Calculated properties

Ca4PdPt2Ag (R-3m) was studied in r2SCAN meta-GGA, where its states at Fermi level with spin-orbit coupling equals 0.28 per eV per atom.
BaPt2SnSb (P2_1/m) was studied in r2SCAN meta-GGA, where its states at Fermi level with spin-orbit coupling equals 0.44 per eV per atom.
CaLaPt2P2 (P-3m1) was studied in r2SCAN meta-GGA, where its states at Fermi level with spin-orbit coupling equals 0.20 per eV per atom and its cohesive energy with spin-orbit coupling equals 5.24 eV/atom.
CrSbS2 (P2_1/m) was studied in r2SCAN meta-GGA, where its states at Fermi level with spin-orbit coupling equals 0.13 per eV per atom.
Within r2SCAN meta-GGA, PaUAs4 (P4mm) is found to have a states at Fermi level with spin-orbit coupling of 0.55 per eV per atom.
ScMg2Pt3 (P4/mmm) was studied in r2SCAN meta-GGA, where its states at Fermi level with spin-orbit coupling equals 0.28 per eV per atom and its cohesive energy with spin-orbit coupling equals 4.83 eV/atom.
La3RuTe2 (I4/mmm) was studied in r2SCAN+rVV10, where its states at Fermi level with spin-orbit coupling equals 0.44 per eV per atom.
Cs2PdAt6 (Fm-3m) was studied in r2SCAN+rVV10, where its states at Fermi level with spin-orbit coupling equals 0.40 per eV per atom.
LiPtAl2 (Fm-3m) was studied in r2SCAN meta-GGA, where its states at Fermi level with spin-orbit coupling equals 0.22 per eV per atom and its cohesive energy with spin-orbit coupling equals 4.36 eV/atom.
La5Co2Pt (I4/mcm) was studied in r2SCAN meta-GGA, where its states at Fermi level with spin-orbit coupling equals 0.81 per eV per atom and its cohesive energy with spin-orbit coupling equals 4.49 eV/atom.
NaAgSbBr6 (P312) was studied in r2SCAN+rVV10, where its states at Fermi level with spin-orbit coupling equals 0.54 per eV per atom.
BaPt2GaSi (P4/nmm) was studied in r2SCAN meta-GGA, where its states at Fermi level with spin-orbit coupling equals 0.62 per eV per atom.
YHgTc2O8 (P-3m1) was studied in r2SCAN+rVV10, where its states at Fermi level with spin-orbit coupling equals 0.38 per eV per atom.
Within r2SCAN meta-GGA, YbCuGa3 (C2/m) is found to have a states at Fermi level with spin-orbit coupling of 0.82 per eV per atom.
Within r2SCAN meta-GGA, YIr3Si7 (R-3c) is found to have a states at Fermi level with spin-orbit coupling of 0.013 per eV per atom and a cohesive energy with spin-orbit coupling of 5.82 eV/atom.
Within r2SCAN meta-GGA, Li3AmS3 (R-3) is found to have a states at Fermi level with spin-orbit coupling of 0.56 per eV per atom.